Calculated properties

Task: estimate the r²SCAN+rVV10 result for cubic Sr₃BSbN₂ in Pm3̄m.
Answer: net magnetization 0.00 μ_B/atom